Formula & Space group & System & Functional & Result \\
\hline
IrRhLa4Te2 & P2/m, monoclinic & 193Ir Mössbauer effect & r2SCAN+rVV10 & Ir Mössbauer isomer shift with respect to iridium metal 3.69 mm/s \\
Zn4Ir3 & P6_3/m, hexagonal & 193Ir Mössbauer effect & r2SCAN & Ir Mössbauer isomer shift with respect to iridium metal -0.41 mm/s \\
IrFe3P8 & P2/m, monoclinic & 193Ir Mössbauer effect & r2SCAN & Ir Mössbauer isomer shift with respect to iridium metal 0.12 mm/s \\
PtIrMo2 & Pmmm, orthorhombic & 193Ir Mössbauer effect & r2SCAN & Ir Mössbauer isomer shift with respect to iridium metal 0.95 mm/s \\
Pt2IrMg3La3 & P-62m, hexagonal & 193Ir Mössbauer effect & r2SCAN & Ir Mössbauer isomer shift with respect to iridium metal 1.58 mm/s \\
IrSbXeF12 & Cc, monoclinic & 193Ir Mössbauer effect & r2SCAN+rVV10 & Ir Mössbauer isomer shift with respect to iridium metal -0.46 mm/s \\
BaRuIrSi2 & I-4m2 & 193Ir Mössbauer spectrum & r2SCAN & Ir Mössbauer isomer shift with respect to iridium metal 0.10 mm/s \\
Mg5IrAg & P4/mmm & 193Ir Mössbauer spectrum & r2SCAN & Ir Mössbauer isomer shift with respect to iridium metal 1.07 mm/s \\
CuIrSr2N & P4/mmm, tetragonal & 193Ir Mössbauer effect & r2SCAN & Ir Mössbauer isomer shift with respect to iridium metal 1.59 mm/s \\
Ga4Ir2Ba3 & C2/m, monoclinic & 193Ir Mössbauer effect & r2SCAN & Ir Mössbauer isomer shift with respect to iridium metal 0.36 mm/s \\
VRhIr & Cmcm & 193Ir Mössbauer spectrum & r2SCAN & Ir Mössbauer isomer shift with respect to iridium metal 1.16 mm/s \\
IrRh3Ge4 & Pm, monoclinic & 193Ir Mössbauer effect & r2SCAN & Ir Mössbauer isomer shift with respect to iridium metal -0.64 mm/s \\
Ga2IrNi & P4/mmm, tetragonal & 193Ir Mössbauer effect & r2SCAN & Ir Mössbauer isomer shift with respect to iridium metal -0.95 mm/s \\
IrMg4Y & Pmma, orthorhombic & 193Ir Mössbauer effect & r2SCAN & Ir Mössbauer isomer shift with respect to iridium metal 1.44 mm/s \\
C7H19Cl2IrOP2 & Pc & 193Ir Mössbauer spectrum & r2SCAN+rVV10 & Ir Mössbauer isomer shift with respect to iridium metal 0.58 mm/s \\
IrMgBaSi & P4/nmm, tetragonal & 193Ir Mössbauer effect & r2SCAN & Ir Mössbauer isomer shift with respect to iridium metal 0.01 mm/s \\
Ir2Rh5Mn & I4/mmm, tetragonal & 193Ir Mössbauer effect & r2SCAN & Ir Mössbauer isomer shift with respect to iridium metal 0.61 mm/s \\
Ir2Se3 & R-3c & 193Ir Mössbauer spectrum & r2SCAN & Ir Mössbauer isomer shift with respect to iridium metal -0.75 mm/s \\
IrAgCl2F4 & C2/m, monoclinic & 193Ir Mössbauer effect & r2SCAN & Ir Mössbauer isomer shift with respect to iridium metal -0.63 mm/s \\
IrFe3Nb2 & R-3m, rhombohedral & 193Ir Mössbauer effect & r2SCAN & Ir Mössbauer isomer shift with respect to iridium metal 1.87 mm/s \\
K2IrF6 & P-3m1 & 193Ir Mössbauer spectrum & r2SCAN & Ir Mössbauer isomer shift with respect to iridium metal -1.57 mm/s \\
Mg4IrPt3 & P4/mmm & 193Ir Mössbauer spectrum & r2SCAN & Ir Mössbauer isomer shift with respect to iridium metal -0.40 mm/s \\
Ir2FeMo & I4/mmm, tetragonal & 193Ir Mössbauer effect & r2SCAN & Ir Mössbauer isomer shift with respect to iridium metal 0.90 mm/s \\
GeIrO4 & Cmmm, orthorhombic & 193Ir Mössbauer effect & r2SCAN & Ir Mössbauer isomer shift with respect to iridium metal -1.09 mm/s \\
IrLa2Si & P2_1/m, monoclinic & 193Ir Mössbauer effect & r2SCAN & Ir Mössbauer isomer shift with respect to iridium metal 1.60 mm/s \\
Cu4Ir2La3 & C2/m, monoclinic & 193Ir Mössbauer effect & r2SCAN & Ir Mössbauer isomer shift with respect to iridium metal 2.06 mm/s \\
Ta2NbIr & Fm-3m & 193Ir Mössbauer spectrum & r2SCAN & Ir Mössbauer isomer shift with respect to iridium metal 1.20 mm/s; electric quadrupole splitting at the iridium nucleus 0.00 mm/s \\
TiCoIrGe & I-4m2 & 193Ir Mössbauer spectrum & r2SCAN & Ir Mössbauer isomer shift with respect to iridium metal 0.38 mm/s \\
Ir2Rh3Mo4 & C2/m, monoclinic & 193Ir Mössbauer effect & r2SCAN & Ir Mössbauer isomer shift with respect to iridium metal 1.23 mm/s \\
Sn4AgIr2 & R-3m, rhombohedral & 193Ir Mössbauer effect & r2SCAN & Ir Mössbauer isomer shift with respect to iridium metal -0.02 mm/s \\
TiMn3Ir2Al2 & P-4m2 & 193Ir Mössbauer spectrum & r2SCAN & Ir Mössbauer isomer shift with respect to iridium metal 0.83 mm/s \\
cubic Laves phase Ir2Tm & - & 193Ir Mössbauer effect & r2SCAN & Ir Mössbauer isomer shift with respect to iridium metal 1.06 mm/s \\